Computed values

compound & space group & method & result \\
\hline
AlSi$_3$Ti$_2$ & Amm2, orthorhombic & r2SCAN & bulk resistivity times mean free path along the axis where the product is largest 30.6 ×10⁻¹⁶ Ω m² \\
MgTe (magnesium telluride) & R$\bar{3}$m, rhombohedral & r2SCAN+rVV10 & C$_{11}$ 55.7 GPa; C$_{12}$ 29.9 GPa; C$_{13}$ 5.5 GPa; C$_{33}$ 20.7 GPa; C$_{44}$ 5.1 GPa; C$_{14}$ -3.2 GPa \\